Simulation summary

PET-OMat-S (machine-learned potential) run on SnGaAgSc (space group Pmmm) finished: volume = 19.9 Å³ per atom
SCAN run on Co₂CaAs₂ (space group P3̄m1) finished: density of states within about 0.2 eV of the Fermi level = 0.782 states/eV per atom
PET-OMat-S (machine-learned potential) run on Ni₆Ge₂Si (space group P6̄2m), under biaxial strain of -2% in the (0001) plane finished: volume = 11.8 Å³ per atom
DFT-LDA run on H₂AsPZrO₆ (space group P3m1) (remark: doubtful: the cell and its end members may not have kept one structure) finished: energy of mixing from H2P2ZrO6 and H2As2ZrO6 in the P-3m1 structure = 1.804 meV/atom
r2SCAN meta-GGA run on AuYSrSTe₂ (space group Cmcm), same cell size and shape as SrLaAuSTe₂ finished: lowest optical phonon at the zone centre (negative if imaginary) = -32.52 cm⁻¹
r2SCAN meta-GGA run on Al₄P₃As (space group Amm2) finished: longest distance from Al to its first shell of neighbours = 2.433 Å
DFT (PBEsol) run on SnCdLi₂Te₄ (space group I4̄2m) (remark: without LO-TO splitting) finished: highest zone-center phonon = 343 cm⁻¹
DFT (PBEsol) run on MgAgCu2 (space group P4/mmm) finished: density of states within about 0.2 eV of the Fermi level = 0.305 states/eV per atom, mean Fermi velocity = 10.56 10⁵ m/s, shear modulus (Hill average) = 40.73 GPa, Young's modulus (Hill average) = 108.4 GPa, elastic constant C11 = 134.7 GPa, elastic constant C12 = 88.80 GPa
HSE06 hybrid DFT run on PdRb₂F₅ (space group P4/mmm), under biaxial strain of -2.4% in the (100) plane finished: density of states within about 0.2 eV of the Fermi level = 0.051 states/eV per atom, energy relative to the unstrained cell = 6.061 meV/atom, mean in-plane stress, positive in tension = -2.124 GPa
MN12-SX run on RuPSe (space group P2₁/c) finished: computed smallest direct gap = 1.613 eV
DFT (PBEsol) run on Hg₂Cd₂MgS₅ (space group R3m) (remark: without LO-TO splitting) finished: highest zone-center phonon = 354 cm⁻¹
r2SCAN meta-GGA run on PbBeGe₂P₄ (space group I4̄) (remark: without LO-TO splitting) finished: highest zone-center phonon = 459 cm⁻¹
r2SCAN meta-GGA run on Au₃BaSi (space group I4mm) finished: resistivity times mean free path, ρλ (along c) = 17.27 10⁻¹⁶ Ω m²
HSE06 hybrid DFT run on Ag₄Nb (space group I4/m), under biaxial strain of -2% in the (001) plane finished: computed band gap = 0.00 eV
DFT-LDA run on Zn₄SeTe₃ (space group P4̄m2) finished: formation energy = -0.47 eV per atom
GAM run on Cd₄Mg₂SeTe₅ (space group P3m1) finished: elastic Debye temperature = 170.1 K